DFT results

We ran SevenNet-l3i5+D3(BJ) (machine-learned potential) on ordered Mg₀.₇₅Zn₀.₂₅O (Pm3̄m, no. 221) and found that its energy relative to the R-3m structure is -3.27 meV/atom.